Computed values

We ran MACE-MPA-0 (machine-learned potential) on fluorite-type CoSi2 (Fm-3m) (+1.6% (001) biaxial strain) and found that its energy relative to the unstrained structure is 3.447 meV per atom and its avg. in-plane stress (+ = tension) is 2.673 GPa.

We ran WC on Hf3AlC2 MAX phase and found that its mean density of states in a window of roughly ±0.4 eV centred on EF is 0.253 states/eV per atom.